Computed values

According to DFT (LDA), a neutral Mg-on-Si antisite in Mg2Pt3Si (R-3m) (24-atom cell, from the pure elements) (remark: doubtful: it includes the strain energy of another functional's geometry) has a formation energy E_f of 0.61 eV. According to PBEsol+D3(BJ), the (100) surface of Al6P5Sb (C2) (5.9 Å film) has an electron affinity of 5.14 eV. According to DFT-r2SCAN, a (110)-oriented Au₂AgAl surface (P4/mmm) (film thickness 4.4 Å) has a density of states N(E) averaged over approximately EF ± 0.2 eV of 0.486 states/eV per atom. At the DFT-HSE06 level, Rh₄PdAl₅ (P4/mmm) (remark: doubtful: it includes the strain energy of another functional's geometry) shows a ΔEf of -1.28 eV/atom.